Simulation summary

At the RPBE level, a Cu interstitial defect in nickel disilicide (Fm-3m) (remark: not checked against measurements; the real crystal may never be dilute in its defects) shows a relative formation energy of Cu (most stable site = 0) under extreme Ni-rich conditions, at which a native defect forms at no energy cost of 2.50 eV, a relative formation energy of Cu (most stable site = 0) under extreme Si-rich conditions, at which a native defect forms at no energy cost of 2.38 eV and a formation energy above that of the most favorable Cu site, for chemical potentials at the middle of their allowed range of 2.17 eV. According to r²SCAN, Cu at the Co position in cobalt disilicide (Fm-3m) (remark: not checked against measurements) has a relative formation energy of Cu (most stable site = 0) under extreme Co-rich conditions, at which a native defect forms at no energy cost of 0.00 eV, a relative formation energy of Cu (most stable site = 0) under extreme Si-rich conditions, at which a native defect forms at no energy cost of 0.00 eV and a formation energy above that of the most favorable Cu site, for chemical potentials at the middle of their allowed range of 0.00 eV.